zinc blende gallium monoarsenide(1 1 0) surface in F-43m, film thickness 6.1 Å by HSE06@PBE → electron affinity 4.5 eV; vs experiment: electron affinity = 4.07 eV (single crystal, (110) face, photoelectric threshold minus gap)
wurtzite cadmium(II) telluride(11-20) surface, film thickness 11.7 Å by RPBE+D3 → electron affinity 3.8 eV; vs experiment: CdTe (F-43m): electron affinity = 4.28 eV (p-type)
CaMgGe in F-43m, (110) surface, 9.6 Å film by WC → electron affinity 2.4 eV
LiBC5(0 1 0) surface in Amm2, film thickness 11.5 Å by RPBE → electron affinity 4.8 eV